the gas-phase reaction Fe(CO)4(NMe3) → Fe(CO)4 + NMe3 was studied in a collision-limit estimate on CCSD(T)//PBE0-D3(BJ) (remark: not checked against measurements; a ground state's spin is unsure; a large T1 diagnostic), where its upper-bound log10 k(p→∞) at 200 °C, with k in s⁻¹ equals 3.7, its upper-bound log10 k(p→∞) at 300 °C, with k in s⁻¹ equals 6.6 and its upper-bound log10 k(p→∞) at 400 °C, with k in s⁻¹ equals 8.7.

the gas-phase reaction HfCp(OtBu)3 → HfCp(OtBu)2 + OtBu was studied in a collision-limit estimate on r²SCAN-D4//PBE0-D3(BJ) (remark: not checked against measurements), where its upper-bound log10 k(p→∞) at 200 °C, with k in s⁻¹ equals -29.7, its upper-bound log10 k(p→∞) at 300 °C, with k in s⁻¹ equals -20.9 and its upper-bound log10 k(p→∞) at 400 °C, with k in s⁻¹ equals -14.8.

Within a collision-limit estimate on CCSD(T)//PBE0-D3(BJ), the gas-phase reaction YCl3(PMe3) → YCl3 + PMe3 (remark: not checked against measurements) is found to have an upper-bound log10 k(p→∞) at 200 °C, with k in s⁻¹ of 2.4, an upper-bound log10 k(p→∞) at 300 °C, with k in s⁻¹ of 5.2 and an upper-bound log10 k(p→∞) at 400 °C, with k in s⁻¹ of 7.1.

Within a collision-limit estimate on ωB97M-V//PBE0-D3(BJ), the gas-phase reaction IrCl4 → IrCl3 + Cl (remark: not checked against measurements; a ground state's spin is unsure) is found to have an upper-bound log10 k(p→∞) at 200 °C, with k in s⁻¹ of -6.3, an upper-bound log10 k(p→∞) at 300 °C, with k in s⁻¹ of -2.2 and an upper-bound log10 k(p→∞) at 400 °C, with k in s⁻¹ of 0.6.

Within a collision-limit estimate on ωB97M(2)//PBE0-D3(BJ), the gas-phase reaction W(NH2)5 → W(NH2)4 + NH2 (remark: not checked against measurements; a ground state's spin is unsure) is found to have an upper-bound log10 k(p→∞) at 200 °C, with k in s⁻¹ of -19.2, an upper-bound log10 k(p→∞) at 300 °C, with k in s⁻¹ of -12.9 and an upper-bound log10 k(p→∞) at 400 °C, with k in s⁻¹ of -8.4.

Within a collision-limit estimate on r²SCAN-D4//PBE0-D3(BJ), the gas-phase reaction HfCp2(OEt)2 → HfCp2(OEt) + OEt (remark: not checked against measurements) is found to have an upper-bound log10 k(p→∞) at 200 °C, with k in s⁻¹ of -22.8, an upper-bound log10 k(p→∞) at 300 °C, with k in s⁻¹ of -15.1 and an upper-bound log10 k(p→∞) at 400 °C, with k in s⁻¹ of -9.8.

the gas-phase reaction ReBr2 → ReBr + Br was studied in a collision-limit estimate on PBE0-D3(BJ) (remark: not checked against measurements; a ground state's spin is unsure), where its upper-bound log10 k(p→∞) at 200 °C, with k in s⁻¹ equals -30.0, its upper-bound log10 k(p→∞) at 300 °C, with k in s⁻¹ equals -21.9 and its upper-bound log10 k(p→∞) at 400 °C, with k in s⁻¹ equals -16.2.

Within a collision-limit estimate on ωB97M(2)//PBE0-D3(BJ), the gas-phase reaction HfCl(NH2)3 → HfCl(NH2)2 + NH2 (remark: not checked against measurements) is found to have an upper-bound log10 k(p→∞) at 200 °C, with k in s⁻¹ of -30.9, an upper-bound log10 k(p→∞) at 300 °C, with k in s⁻¹ of -22.3 and an upper-bound log10 k(p→∞) at 400 °C, with k in s⁻¹ of -16.4.